DFT results

With r²SCAN+rVV10//rev-vdW-DF2, we obtain for the reaction CH3NH2* → CH3NH* + H* on Al-terminated θ-CuAl2(001) (remark: not checked against measurements) a ΔE_rxn (species adsorbed separately) of -0.36 eV. With TASK on r²SCAN geometries, we obtain for 0.781 at.% B-substituted Si (Fd-3m, impurity density 3.9×10²⁰ cm⁻³) (neutral dopants arranged periodically, fixed undoped r2SCAN cell, without spin-orbit interaction) (remark: the same calculation in HSE06 missed its lab check) a computed bandgap shift upon doping, measured between the host-like band edges of -0.013 eV. Calculations on Ta/N co-doped o-HfO₂ (nonpolar Pbcn, Ta on 6.25% of cation sites, N on 3.12% of anion sites) (fully relaxed, single Hf₃₀Ta₂O₆₂N₂ SQS) with DFT (LDA) (remark: not checked against measurements) yield an energy referenced to the polar Pca21 structure of 114.2 meV per formula unit. Calculations on gaseous MoSF2 (name: difluorosulfidomolybdenum) with CCSD(T)//ωB97X-D3(BJ) (remark: not checked against measurements; spin-contaminated) yield an ionization energy without geometry relaxation of 9.31 eV and a vertical detachment energy (VDE) of the anion of 2.30 eV. Calculations on a vacancy on the boron sublattice in c-BAs (overall spin moment 2 μB when the defect charge is -1, 1 μB when it is -2) with DFT-HSE06 (remark: the spin is unsure) yield a total mass-weighted distortion ΔQ (-1/-2) of 2.35 amu^½ Å and a largest single-atom relaxation between charge states -1 and -2 of 0.13 Å. With transition-state theory on optB88-vdW//r²SCAN+rVV10, we obtain for the reaction Mo(NMe2)4 → C8H23MoN4* + H* (by C-H scission; Mo(NMe2)4 = tetrakis(dimethylamido)molybdenum) at a full inhibitor layer of acetic acid (bound by AcOH → C2H3O2* + ½ H2; 7.4 per nm²) on clean (110) surface of tungsten (at a gas pressure of 10 Pa, in a 1.48 nm² simulation cell) (remark: not checked against measurements; from a constrained structure, not a true saddle; the inhibitors move aside, over an unknown barrier; with estimated vibrations) a kB T² d ln k/dT for the reaction from the adsorbed state at 250 °C of 4.87 eV, a log10[k(250 °C)/s⁻¹] for the adsorbed precursor state reacting of -38.4 and a log10 of the reactive sticking probability at 250 °C of -51.2. Calculations on Te on O's site in β-Ga2O3 in C2/m (on the O site with 3 Ga neighbours at a mean 1.91 Å, net spin 1 μB at charge +1 and 0 μB at charge 0) with DFT-r2SCAN (remark: one charge is never the lowest (negative U); the host also self-traps holes; such energies were too low in their lab check) yield a vertical emission energy for radiative hole capture at charge state 0 of 0.50 eV and an E_abs for hole photoemission to the valence band from q = +1 (vertical) of 2.36 eV. With ωB97M-V/SMD//B3LYP-D4, we obtain for the second transition state for Si–N bond breaking in aqueous silicon nitride etching by H2O with the aid of NH₃ (cluster model Si(NH₂)₂(OH)-NHSiH₃) (3 further explicit waters, etchant at 1 mol/L, associative path; at this point: H transfer) a Wiberg bond order between the central Si and the leaving N of 0.74, an intrinsic atomic orbital partial charge on the central silicon atom of 1.75 e and an intrinsic atomic orbital (IAO) charge of the departing nitrogen of -1.17 e.